Simulation summary

With r2SCAN, we obtain for cubic Ni21In2P6 [Fm-3m, cubic] an occupation n_3d per Ni atom of 8.9, an occupied Ni 3d band centre relative to EF of -2.15 eV, an occupation n_5s per In atom of 1.3, an occupied In 5s band centre relative to EF of -6.85 eV, an occupation n_5p per In atom of 2.6 and an occupied In 5p band centre relative to EF of -3.76 eV.
Calculations on orthorhombic MgZn2Al [Cmcm, orthorhombic] with r2SCAN yield an occupation n_3d per Zn atom of 10, an occupied Zn 3d band centre relative to EF of -7.74 eV, an occupation n_3p per Al atom of 3.6 and an occupied Al 3p band centre relative to EF of -3.23 eV.
With r2SCAN, we obtain for tetragonal ZrNi12 [I4/mmm, tetragonal] an occupation n_4d per Zr atom of 3.0, an occupied Zr 4d band centre relative to EF of -3.04 eV, an occupation n_3d per Ni atom of 8.8 and an occupied Ni 3d band centre relative to EF of -2.20 eV.
Calculations on orthorhombic CaMg14VO16 [Pmmm, orthorhombic] with r²SCAN+U yield an occupation n_3d per V atom of 3.6, a centre of gravity of the occupied V 3d states with respect to the top of the valence band of -1.18 eV, an occupation n_2p per O atom of 5.5 and a centre of gravity of the occupied O 2p states with respect to the top of the valence band of -5.08 eV.
With r2SCAN, we obtain for monoclinic BaMgB2O5 [P21/c, monoclinic] an occupation n_5p per Ba atom of 5.9, a centre of gravity of the occupied Ba 5p states with respect to the top of the valence band of -10.04 eV, an occupation n_2p per B atom of 1.1, a centre of gravity of the occupied B 2p states with respect to the top of the valence band of -4.13 eV, an occupation n_2p per O atom of 5.1 and a centre of gravity of the occupied O 2p states with respect to the top of the valence band of -2.32 eV.
With r²SCAN+U, we obtain for monoclinic MgCd2NpO6 [P21/c, monoclinic] an occupation n_4d per Cd atom of 9.9, a centre of gravity of the occupied Cd 4d states with respect to the top of the valence band of -6.67 eV, an occupation n_6d per Np atom of 1.8, a centre of gravity of the occupied Np 6d states with respect to the top of the valence band of -3.57 eV, an occupation n_5f per Np atom of 3.6 and a centre of gravity of the occupied Np 5f states with respect to the top of the valence band of -1.44 eV.
With r²SCAN+rVV10, we obtain for monoclinic Na2Ag2UTe4 [C2/m, monoclinic] an occupation n_4d per Ag atom of 9.9, an occupied Ag 4d band centre relative to EF of -4.73 eV, an occupation n_6d per U atom of 2.5, an occupation n_5f per U atom of 3.0, an occupied U 5f band centre relative to EF of -1.10 eV and an occupation n_5s per Te atom of 1.7.
Calculations on monoclinic V8WMo4 [Cm, monoclinic] with r2SCAN yield an occupation n_3d per V atom of 3.9, an occupied V 3d band centre relative to EF of -1.47 eV, an occupation n_5d per W atom of 5.0, an occupied W 5d band centre relative to EF of -2.49 eV, an occupation n_4d per Mo atom of 5.4 and an occupied Mo 4d band centre relative to EF of -2.46 eV.